Calculated properties

* pristine Co(0001), surface Co atom (bonded to 9 Co, and to 2 C and Co of the adsorbate; 0.3 Å above the adsorbate-free surface's top heavy atom) beside the adsorbed product of the step CCTBA → CO* + C11H10Co2O5* (CCTBA dissociates at its Co-C bond), coverage 1.19 per nm²: PBEsol ΔSCF on r2SCAN+rVV10 geometries (remark: its lab check passed, but had no case like this; its calibration, in a metal, may not carry over; the product may have lower forms; about the mean of a spin-split line) binding energy of the Co 2p3/2 photoemission line (zero at the Fermi level, calibrated using one measured line) 778.01 eV